We ran SevenNet-0 (machine-learned potential) on Ni<sub>10</sub>Si<sub>2</sub>Se<sub>3</sub>S [Amm2] (remark: doubtful: it includes the strain energy of another functional's geometry) and found that its mixing energy relative to Ni<sub>5</sub>SiSe<sub>2</sub> and Ni<sub>5</sub>SiS<sub>2</sub> in the I4/mmm structure is 3.481 meV per atom.